Calculated properties

crystal, space group, functional, result
lithium aluminium chloride (LiAlCl₄), "P2₁/c, monoclinic", r²SCAN, electron band mass 0.51 m₀
RbMgVO₄, "F4̄3m, cubic", HSE, theoretical energy gap 5.29 eV
K₃Pu₂VS₆, "C2/m, monoclinic", r²SCAN, average volume per atom 25.0 Å³ per atom
Eu₆NpO₁₂, "R3̄, rhombohedral", r²SCAN, Np 5f electron count per atom (filled states) 3.6; barycentre of the filled part of the Np 5f band referenced to the valence band edge Ev -2.08 eV; O 2p electron count per atom (filled states) 4.7; barycentre of the filled part of the O 2p band referenced to the valence band edge Ev -2.63 eV